gaseous ClO, name: chlorine monoxide / ωB97M-V//ωB97X-D3(BJ) / energy of the relaxed cation relative to the cation at the neutral geometry -0.19 eV / change in anion energy upon geometry optimization from the neutral structure -0.15 eV
gaseous CdI2, name: cadmium diiodide / ωB97M-V//ωB97X-D3(BJ) / energy of the relaxed cation relative to the cation at the neutral geometry -0.13 eV / change in anion energy upon geometry optimization from the neutral structure -0.99 eV
gaseous SnCl3(OEt), name: trichloro(ethoxo)tin / ωB97M-V//ωB97X-D3(BJ) (remark: the ion is at best metastable) / energy of the relaxed cation relative to the cation at the neutral geometry -0.78 eV
gaseous GeCl2(NHMe2), name: dichloro(dimethylamine)germanium / ωB97M-V//ωB97X-D3(BJ) / energy of the relaxed cation relative to the cation at the neutral geometry -0.65 eV
gaseous GeF4(NH3), name: amminetetrafluorogermanium / ωB97M-V//ωB97X-D3(BJ) / E_cation(relaxed, weakly bound fragments) − E_cation(neutral geometry) -2.65 eV
gaseous SeH(NH2), name: amidohydridoselenium / ωB97M-V//ωB97X-D3(BJ) / energy of the relaxed cation relative to the cation at the neutral geometry -0.90 eV
gaseous SeOF, name: fluorooxoselenium / ωB97M-V//ωB97X-D3(BJ) / energy of the relaxed cation relative to the cation at the neutral geometry -0.19 eV / change in anion energy upon geometry optimization from the neutral structure -0.23 eV
gaseous RhCp(CO), name: carbonyl(cyclopentadienyl)rhodium / ωB97M-V//ωB97X-D3(BJ) (remark: a ground state's spin is unsure) / energy of the relaxed cation relative to the cation at the neutral geometry -0.27 eV / change in anion energy upon geometry optimization from the neutral structure -0.32 eV
gaseous SnClI, name: chloroiodotin / ωB97M-V//ωB97X-D3(BJ) / energy of the relaxed cation relative to the cation at the neutral geometry -0.26 eV / change in anion energy upon geometry optimization from the neutral structure -0.25 eV
gaseous Al(SiH3)Cl, name: chloro(silyl)aluminium / ωB97M-V//ωB97X-D3(BJ) / energy of the relaxed cation relative to the cation at the neutral geometry -0.86 eV / change in anion energy upon geometry optimization from the neutral structure -0.47 eV
gaseous SbI3, name: antimony triiodide / ωB97M-V//ωB97X-D3(BJ) / positive-ion energy change on relaxing from the neutral's geometry (ion undergoes rearrangement) -0.26 eV / change in anion energy upon geometry optimization from the neutral structure -1.28 eV
gaseous (SiMe2OMe)2O, name: 1,3-dimethoxytetramethyldisiloxane / ωB97M-V//ωB97X-D3(BJ) / positive-ion energy change on relaxing from the neutral's geometry (ion undergoes rearrangement) -1.32 eV
gaseous SnCl(OH), name: chloro(hydroxo)tin / ωB97M-V//ωB97X-D3(BJ) / energy of the relaxed cation relative to the cation at the neutral geometry -0.48 eV / change in anion energy upon geometry optimization from the neutral structure -0.21 eV
gaseous AlH3(NEtMe2), name: (ethyldimethylamine)trihydridoaluminium (DMEAA) / ωB97M-V//ωB97X-D3(BJ) / energy of the relaxed cation relative to the cation at the neutral geometry -1.13 eV
gaseous Ga(MeCp)Me, name: methyl(methylcyclopentadienyl)gallium / ωB97M-V//ωB97X-D3(BJ) / energy of the relaxed cation relative to the cation at the neutral geometry -1.59 eV / anion energy change on relaxation from the neutral geometry (with rearrangement) -0.80 eV
gaseous Ni(OH)(acac), name: (acetylacetonato)(hydroxo)nickel / ωB97M-V//ωB97X-D3(BJ) (remark: a ground state's spin is unsure; spin-contaminated) / energy of the relaxed cation relative to the cation at the neutral geometry -0.37 eV